Simulation summary

Formula	Case	Functional	Remark	Segregation energy E_seg, referenced to the lowest-energy site in bulk Ru (negative means segregation is favorable) [eV]
interstitial C at the asymmetric 86° grain boundary (8 -9 1 5)/(4 -3 -1 -15) in hcp Ru	site ranked 35 of 84 from the most stable by a learned potential, 0.97 solute atoms per nm²	DFT-PBEsol	not checked against measurements	-0.62